Calculated properties

Crystal & Space group & Case & Method & Remark & Result \\
\hline
D019 Ni3In & - & -1.6% uniaxial strain along [0001] & DFT-HSE06 & - & magnetic moment per atom 0.42 μB/atom \\
monoclinic Cd4ZnSe3STe & C2, monoclinic & C2 order with 40% unlike pairs & DFT-PBEsol & doubtful: it relaxed to a cell whose proportions differ from the given one's by over 8% & total energy with respect to the Imm2 configuration with 40% unlike-atom pairs -0.506 meV per atom \\
hexagonal silicon diselenide & P63/mmc, hexagonal & - & rVV10 & - & total-energy difference E − E_C2221 354.3 meV per atom \\
indium monotelluride-I & - & -0.8% biaxial strain in the (100) plane & r²SCANh & - & strain energy 0.709 meV per atom; avg. in-plane stress (+ = tension) -0.420 GPa \\
Te2SeSO8 & Cm & +1% uniaxial strain along [010], other dimensions held & GLLB-SC & - & electron effective mass m* 0.61 m_e \\
orthorhombic IrNO2F6 & Cmmm, orthorhombic & - & MS1 & - & calculated VBM–CBM gap 0.21 eV \\
tetragonal GaPd6Te & P4/mmm, tetragonal & - & DFT-HSE06 & - & V/N 15.6 Å³/atom \\
monoclinic Ta3SBr7 & Cm, monoclinic & +3% uniaxial strain along [010] & HSE06+D3(BJ) & - & calculated Eg (direct) 1.580 eV; median ħω of optical transitions 6.430 eV \\